DFT results

Task: estimate the LAK ΔSCF on r2SCAN geometries result for a hydroxyl's O at interstitial H (charge -1; with two electrons trapped on metals) in reduced-density amorphous InGaZnO4 (ρ = 5.24 g cm⁻³) (remark: a learned potential made the glass; without the cell's charged background, about 0.2 eV higher per unit of positive charge; some sites may ionize in a larger cell; some sites aren't minima in HSE06; most sites include a lasting rearrangement of the glass; most sites are probably less stable than at charge +1).
Answer: O 1s BE shift vs. the defect-free film's O mean (average of 34 sites) 1.14 eV, shift in O 1s core-electron binding energy (ΔCEBE) from the O average of the film without defects, minimum of 34 sites 0.12 eV and O 1s BE shift vs. the defect-free film's O mean (highest of 34 sites) 1.83 eV

Q: What does RPBE on r2SCAN geometries give for Ru in solid solution in NiSi2 (nickel disilicide) [Fm-3m] (chemical potentials bounded by the elemental phases or spontaneous vacancy formation, competing compounds not considered) (remark: the same calculation in r2SCAN missed its lab check; this route is in doubt)?
A: The equilibrium activation energy Q for diffusion via Ni vacancies in the Ni-rich limit, measured from its lowest-energy site is 5.73 eV and the activation energy for Ni-vacancy-mediated diffusion at equilibrium under Si-rich conditions, referenced to the most stable site is 4.79 eV.

Q: What does r2SCAN+rVV10 give for a bilayer of GaSe-type GaInTe2 (Te-Ga-In-Te from the bottom) in AbbA CbbC stacking (registry given bottom first, anions in caps)?
A: The perpendicular distance between facing atomic planes of neighbouring layers is 3.432 Å, the interlayer shear mode frequency in the rigid-layer approximation is 12.0 cm⁻¹ and the out-of-plane rigid-layer mode frequency is 19.1 cm⁻¹.

Task: estimate the harmonic transition-state theory on rev-vdW-DF2 result for SiH2I2* → SiHI2* + H* on Si-terminated C54-TiSi2(111) with 8.8 Br/nm² preadsorbed (supercell area of 1.36 nm²) (remark: this method missed its lab check on clean surfaces' barriers; the surface itself rearranges; the layer rearranges into a lower form than its reference; the layer has a lower arrangement that the search missed; the barrier may be too high, as the path starts above the reactants' lowest state; counts from the reactant's rearranged layer; the top may be too high, as its layer is in a higher form than the reactant's; the search may have missed a lower arrangement of the layer; may include a further rebuilding of the surface; the layer is metastable).
Answer: base-10 logarithm of the forward reaction rate constant in s⁻¹ at 200 °C -8.4, base-10 logarithm of the forward reaction rate constant in s⁻¹ at 300 °C -4.7 and base-10 logarithm of the forward reaction rate constant in s⁻¹ at 400 °C -2.1